Q: What does r2SCAN+rVV10 give for Ba₂OTe (P4/nmm)?
A: The total magnetic moment per atom is 0.0 μ_B/atom.

Task: estimate the DFT (r2SCAN) result for Li₄ZnN₂ (R3̄m).
Answer: total magnetic moment per atom 0.0 μ_B/atom

Q: What does rev-vdW-DF2 give for P₂Cl₄ (P1̄)?
A: The total magnetic moment per atom is 0.0 μ_B/atom.

Task: estimate the DFT (r2SCAN) result for ZrRuZn4 (Cmcm).
Answer: total magnetic moment per atom 0.0 μ_B/atom